DFT results

According to GGA-PBEsol, BaAl2ZrO6 (R32) has an enthalpy of formation of -2.98 eV/atom. According to PBEsol+DMFT, Hf2CrMn3 (R-3m) (+2.4% biaxial strain in the (10-10) plane) has a largest paramagnetic-state d-shell local moment at long times of 0.793 Bohr magnetons, an instantaneous d-shell moment (maximum over sites) of 2.194 Bohr magnetons and a ratio of the quasiparticle effective mass to the band mass of 1.705. At the r²SCAN level, SrTe3 (P-421m, #113) (at 0.5 GPa) shows a theoretical band-gap energy of 0.88 eV. According to r²SCAN, SrCuMnGe2 (I-4m2) (+1% uniaxial strain along [001]) has a mean density of states in a window of roughly ±0.2 eV centred on EF of 0.244 states/eV per atom, an electron spin polarization in an energy window around EF of 36.66 %, a largest atomic spin magnetic moment of 3.920 Bohr magnetons, an orbital magnetic moment of the most magnetic element of 0.012 Bohr magnetons, an energy relative to the unstrained structure of 0.647 meV per atom and a σ (uniaxial, tension positive) of 0.993 GPa.